Simulation summary

crystal & functional & remark & static dielectric constant \\
\hline
a-In0.91Si0.09O1.545 & DFT (r2SCAN) & a learned potential made the glass & 15.7 \\
a-In0.67Sn0.17Zr0.1Zn0.06O1.605 & DFT (r2SCAN) & a learned potential made the glass & 16.2 \\
amorphous Si80Ca20 oxynitride with 7% N & DFT (r2SCAN) & a learned potential made the glass & 6.06 \\
amorphous Hf28La27Si25Zr20 oxide & DFT (r2SCAN) & a learned potential made the glass & 17.1 \\
a-Y0.61Zr0.33Ta0.06O1.725 & DFT (r2SCAN) & a learned potential made the glass & 20.5 \\
a-Hf0.75Ta0.15Al0.1O2.025 & DFT (r2SCAN) & a learned potential made the glass & 18.8 \\
a-Si0.54Al0.46OxNy (N/(N+O) = 0.45) & DFT (r2SCAN) & a learned potential made the glass & 8.72 \\
a-Zn0.75Si0.15In0.1O1.2 & DFT (r2SCAN) & a learned potential made the glass & 11.1 \\